| formula | space group | case | functional | result |
|---|---|---|---|---|
| K3Zr8O8N4 | P-3m1 | (0001) surface | r2SCAN meta-GGA | surface energy 0.4 J/m2 |
| ordered Ga0.2Al0.8N | I-4 | - | r2SCAN meta-GGA | electronic permittivity by r2SCAN 4.47 |
| PdSn3O8 | Cmmm | - | HSE06 hybrid DFT | calculated band gap 2.4 eV |
| Li2CoO2 | P-3m1 | (0001) surface | r2SCAN+U+rVV10 | surface energy 0.7 J/m2 |